Simulation summary

Zn3Mn5O8 [I-43m]; r²SCAN+U; net magnetic moment μ: 0.00 μ_B/atom
Au2CSe [Cmcm]; r²SCAN+rVV10; enthalpy of formation: 0.16 eV atom⁻¹
Li3Mg(CO3)(PO4) [P-1]; hybrid DFT (HSE06); E (HSE06): 101 GPa; shear modulus (HSE06): 39 GPa; Heyd–Scuseria–Ernzerhof (HSE06) bulk modulus B: 75 GPa; ratio of Young's modulus to density: 39.9 GPa cm³/g
FeO (iron monoxide) [C2/c]; r²SCAN+U; mass per unit volume: 5.67 g/cm^3; formation energy ΔEcp relative to the most competing phases: 92 meV/atom [measured: FeO (wuestite, Fm-3m): density 6 g/cm³]
La12CoNiSb10Te2 [Pmm2]; DFT (r2SCAN); net magnetic moment μ: 0.06 μ_B/atom
TiPd3Si3 [P21/m]; DFT (r2SCAN); volume: 15.1 Å³/atom
Ag2Fe2ZrO5 [C2/m]; r²SCAN+U; volume: 13.6 Å³/atom
SrV3Si2 [P4/mmm]; DFT (r2SCAN); maximum local magnetic moment: 0.53 μ_B; saturation magnetisation μ_0M_s: 0.00 T; magnitude of the spin polarization at the Fermi level: 0.00 %; energy by which FM order is favored over the best competing order: -4 meV per magnetic atom